Within r²SCAN, PdRhFeMg (F-43m, #216) is found to have an electronic density of states at the Fermi level N(EF) of 0.64 per eV per atom.